Simulation summary

| Compound | Space group | System | Functional | Remark | Result |
|---|---|---|---|---|---|
| orthorhombic Cu<sub>5</sub>AgSb<sub>2</sub> | Amm2 | - | RPBE | - | density of states within about 0.2 eV of the Fermi level 0.251 states/eV per atom |
| TeSbBr | P-6m2 | - | PBE | - | density of states within about 0.2 eV of the Fermi level 0.661 states/eV per atom |
| trigonal TaLi<sub>2</sub>O<sub>2</sub> | P-3m1 | +4.5% shear strain between [010] and [100] | vdW-DF-cx | doubtful | density of states within about 0.2 eV of the Fermi level 0.148 states/eV per atom |
| orthorhombic Ti<sub>2</sub>CN | Pmmn | +1.6% uniaxial strain along [010], other dimensions held | r²SCAN | - | density of states within about 0.2 eV of the Fermi level 0.287 states/eV per atom; energy relative to the unstrained cell 4.118 meV/atom; uniaxial stress, positive in tension 8.557 GPa |
| monoclinic Sn<sub>2</sub>Cu<sub>3</sub>Ni<sub>3</sub> | Pm | - | PBEsol | - | density of states within about 0.2 eV of the Fermi level 0.492 states/eV per atom |
| KBTe2 | Cm | at 5 GPa | RPBE | - | density of states within about 0.2 eV of the Fermi level 0.320 states/eV per atom; mean Fermi velocity 5.413 10⁵ m/s |
| tetragonal TlZnScC<sub>2</sub> | P-4m2 | at 5 GPa | RPBE | doubtful | density of states within about 0.2 eV of the Fermi level 0.182 states/eV per atom |
| monoclinic NiTiZr<sub>2</sub>Si<sub>4</sub> | Pm | -4.5% biaxial strain in the (100) plane, other dimensions held | LDA | - | density of states within about 0.2 eV of the Fermi level 0.474 states/eV per atom |
| tetragonal Sn<sub>2</sub>Ag<sub>3</sub>Cu<sub>3</sub> | P4mm | - | r²SCAN | doubtful | density of states within about 0.2 eV of the Fermi level 0.311 states/eV per atom |
| cubic InAg<sub>2</sub>Mg | Fm-3m | - | PBE | - | density of states within about 0.2 eV of the Fermi level 0.213 states/eV per atom; mean Fermi velocity 14.08 10⁵ m/s |
| Ni2In-type magnesium stannide | - | - | PBEsol | doubtful | density of states within about 0.2 eV of the Fermi level 0.351 states/eV per atom; Drude plasma energy (in the basal plane) 5.829 eV |
| rocksalt vanadium carbide | - | -1% biaxial strain in the (001) plane | SCAN | - | density of states within about 0.2 eV of the Fermi level 0.526 states/eV per atom; mean Fermi velocity 4.994 10⁵ m/s; energy relative to the unstrained cell 4.969 meV/atom; mean in-plane stress, positive in tension -7.347 GPa |
| cubic ordered Mg<sub>0.75</sub>Cd<sub>0.25</sub> | Pm-3m | - | RPBE | - | density of states within about 0.2 eV of the Fermi level 0.416 states/eV per atom; mean Fermi velocity 10.51 10⁵ m/s |
| L12 ScGa3 | Pm-3m | on the lattice of ScAl3 | r²SCAN | - | density of states within about 0.2 eV of the Fermi level 0.425 states/eV per atom; mean Fermi velocity 6.314 10⁵ m/s |
| orthorhombic ordered ZnIn<sub>0.5</sub>Al<sub>1.5</sub> | Fmm2 | on the lattice of Cu2InAl3 | LDA | - | density of states within about 0.2 eV of the Fermi level 0.347 states/eV per atom |
| fluorite-type cobalt disilicide | Fm-3m | +1% uniaxial strain along [111], other dimensions held | PBEsol | - | density of states within about 0.2 eV of the Fermi level 0.341 states/eV per atom; mean Fermi velocity 7.530 10⁵ m/s; energy relative to the unstrained cell 1.286 meV/atom; uniaxial stress, positive in tension 3.230 GPa |
| NbWTe4 | P-6m2 | - | rVV10 | - | density of states within about 0.2 eV of the Fermi level 0.581 states/eV per atom; shear modulus (Hill average) 23.40 GPa; Young's modulus (Hill average) 58.55 GPa; elastic constant C11 102.9 GPa; elastic constant C12 31.35 GPa; elastic constant C13 16.69 GPa |
| trigonal palladium ditelluride | P-3m1 | - | PBE | - | density of states within about 0.2 eV of the Fermi level 0.476 states/eV per atom; mean Fermi velocity 6.124 10⁵ m/s |
| orthorhombic Pt<sub>3</sub>BaO<sub>6</sub> | Cmmm | - | PBEsol | - | density of states within about 0.2 eV of the Fermi level 0.304 states/eV per atom |
| tetragonal SnInAg | I4mm | - | PBE+D3(BJ) | doubtful | density of states within about 0.2 eV of the Fermi level 0.457 states/eV per atom; mean Fermi velocity 10.72 10⁵ m/s |
| WV3Si2Ge2 | Pm | +4.5% shear strain between [010] and [100] | r²SCAN | - | density of states within about 0.2 eV of the Fermi level 0.570 states/eV per atom; energy relative to the unstrained cell 0.698 meV/atom; shear stress 0.464 GPa |
| hexagonal tungsten carbide | P-6m2 | -1.5% biaxial strain in the (0001) plane | PBEsol | - | density of states within about 0.2 eV of the Fermi level 0.132 states/eV per atom; energy relative to the unstrained cell 13.83 meV/atom; mean in-plane stress, positive in tension -14.59 GPa |
| TiPtCuAl3 | Amm2 | at 1.5 GPa | PBEsol | - | density of states within about 0.2 eV of the Fermi level 0.463 states/eV per atom |
| PtCoB2 | I-4m2 | - | LDA | - | density of states within about 0.2 eV of the Fermi level 0.275 states/eV per atom |